Calculations on perovskite BaTiO3 with 1 Ti for Ba and 1 Ba vacancy in 8 formula units (lowest arrangement found, stress-free, space group Pm, pseudocubic axes a ≤ b ≤ c) with PBEsol on r²SCAN+rVV10 geometries (remark: this method missed its lab check) yield an optical permittivity along a of 5.75, an optical permittivity along b of 5.76 and an optical permittivity along c of 4.95. Calculations on rutile TiO2 with 2 Al for Ti and 1 O vacancy in 8 formula units (lowest arrangement found, (110) film clamped to the lattice of MoO2, space group P1, the ideal rutile cell's axes a ≤ b) with DFT-LDA (remark: the same calculation in PBEsol on the r2SCAN+rVV10 structure missed its lab check) yield an optical permittivity along a of 5.33, an optical permittivity along b of 5.30 and an optical permittivity along c of 6.49. Calculations on perovskite (BaZrO3)_8 containing 6 substitutional Ca at Ba positions (1 SQS cell, unstressed, sp. gr. P42mc, apc ≤ bpc ≤ cpc) with PBEsol on r²SCAN+rVV10 geometries (remark: this method missed its lab check) yield an optical permittivity along a of 4.78, an optical permittivity along b of 4.74 and an optical permittivity along c of 4.74. With DFT-LDA, we obtain for rocksalt MgO with 1 Mg replaced by Be in a supercell of 16 formula units ((111) film clamped to the lattice of TiN, space group Cm, pseudocubic axes a ≤ b ≤ c) (remark: the same calculation in PBEsol on the r2SCAN+rVV10 structure missed its lab check) an optical permittivity along a of 3.14, an optical permittivity along b of 3.14 and an optical permittivity along c of 3.14.